{"formula": "three-coordinated O vacancy next to the Sr dopant in HfO2 (Δμ(O) = −2 eV)", "xc": "HSE06", "effective correlation energy U [eV]": 0.938, "binding energy [eV]": 1.79}